Computed values

strontium zinc telluride SrZn₄Te₅ (space group P3m1), (213̄0) face by r2SCAN+rVV10 → γ_surf 0.29 J/m²
barium scandium fluoride BaSc₂F₈ (space group C2) by HSE → computed smallest direct band-gap energy Eg,dir 8.89 eV
Sr₂NiO₃F (space group I4mm) by r²SCAN → shear modulus G 60 GPa, elastic modulus (E) 153 GPa
intermetallic Ti₂Cd (space group I4/mmm) by r²SCAN → bulk modulus K 99 GPa
yttrium silicide Y₂Si (space group Cmcm), (132) face by GGA-PBEsol → E_vac − EF 3.10 eV
zirconium nitride Zr₅N₂ (space group C2/c), (510) face by r2SCAN+rVV10 → E_vac − EF 3.95 eV
Gd2ZrO5 (space group Pnma) by r²SCAN → area-weighted mean surface energy from the Wulff construction 1.01 J/m², area fraction of the dominant facet family in the Wulff shape 48 %, equilibrium crystal shape (ECS) flatness 1.152, elongation of the equilibrium crystal shape 1.06, sphericity (Wulff construction) 0.88, formation energy at a particle size of 5 nm -3.576 eV atom⁻¹
alpha-SrAl₂O₄ by r2SCAN+rVV10 → bulk modulus K 88 GPa
calcium gallium phosphide CaGaP (space group Pnma) by r²SCAN → magnetization M 0.00 μB per atom
potassium molybdenum telluride KMo₃Te₃ (space group P6₃/m) by r2SCAN+rVV10 → mass density 6.36 g/cm³, energy relative to the most stable decomposition products -77 meV per atom, cohesive energy per atom 4.32 eV atom⁻¹, density of states at the Fermi level 0.12 per eV per atom
anti-ThCr2Si2-type La₂BiO₂ by r²SCAN → specific surface energy of the easiest face in its most favourable termination 0.72 J/m²
strontium gallium oxide Sr₃Ga₂O₆ (space group I4/mmm) by an optimally tuned hybrid (PBE-based) → tuned fraction of short-range exact exchange 27.3 %, WF spread Ω for the orbital used to tune the hybrid 1.22 Å²
zirconium vanadium germanide ZrVGe (space group I4/mmm) by r²SCAN → enthalpy of formation -0.76 eV atom⁻¹
ordered GeTe₀.₂₅Se₀.₇₅ (space group Pmn2₁), Sn_Te defect by r2SCAN+rVV10, against HSE06's band edges → position of the defect's donor level below E_CBM 0.70 eV, acceptor charge transition level referenced to the VBM 0.29 eV, trap depth of the deepest defect level, relative to the nearest band edge 0.35 eV
Ta2V3Si3 (space group I4cm) by r2SCAN, harmonic → frequency of the lowest-lying optic mode at the Brillouin-zone centre (r²SCAN, imaginary taken as negative) 120 cm⁻¹, highest optical phonon frequency at the Gamma point calculated with r2SCAN without LO/TO splitting 519 cm⁻¹, lowest wavenumber of the cell-doubling phonons calculated with r2SCAN (negative if imaginary) 91 cm⁻¹, wavenumber of the largest imaginary mode at the r²SCAN level (written as negative, 0 if absent) 0 cm⁻¹, maximum phonon energy ħω_max (r²SCAN) 521 cm⁻¹, centre of gravity of the r²SCAN vibrational density of states 271 cm⁻¹
zinc indium tin arsenide ZnIn₂SnAs₄ (space group I4̄2m) by HSE06+D3 → computed Eg 0.72 eV